First-principles data

[DFT (PBEsol)] SnSi7Ge8 (P1), neutral Si vacancy (site 6 of 7), 32-atom cell, from the pure elements (remark: doubtful: it includes the strain energy of another functional's geometry): defect formation energy = 1.93 eV
[DFT (PBE)] rhombohedral GaInAsSb (R3m, No. 160): volume = 30.1 Å³ per atom
[rigid-ion Morse (force field)] orthorhombic Sn6SiGeO16 (Pmmm, No. 47): shear modulus (Hill average) = 118.7 GPa, Young's modulus (Hill average) = 303.2 GPa, highest zone-centre vibration of the computed cell = 920.1 cm⁻¹, energy of mixing from Sn3GeO8 and Sn3SiO8 in the Immm structure = 0.933 meV/atom
[DFT (PBEsol)] hexagonal calcium cadmium aluminum arsenide (Ca2Cd2AlAs) (P-6, No. 174): density of states within about 0.4 eV of the Fermi level = 0.291 states/eV per atom
[DFT (PBEsol)] SiCO4 (C2221), B substituting for Si, 1 in 4: substitution energy = 3.40 eV
[DFT (PBEsol)] tetragonal strontium hafnium ruthenium oxide (Sr2HfRuO6) (I4/m, No. 87), Cl at the O position (Cl_{O}) (6-fold site), doped with 8.33% chlorine: net spin moment of the cell = 2.99 μB, largest spin moment on one atom = 1.266 μB
[DFT (PBEsol)] rhombohedral titanium tantalum carbide (TiTaC2) (R-3m, No. 166): volume = 10.5 Å³ per atom
[LDA (VWN)] AlB2-type YB2, at a (0001) biaxial strain of -1%: density of states within about 0.4 eV of the Fermi level = 0.366 states/eV per atom